According to the study of doping limits (r2SCAN, against HSE06's band edges), DyAlO3 (Pnma) has an n-type Fermi-level pinning position below the conduction band edge of 1.80 eV and an E$_{pin}$(p-type) − E$_{VBM}$ of 0.81 eV.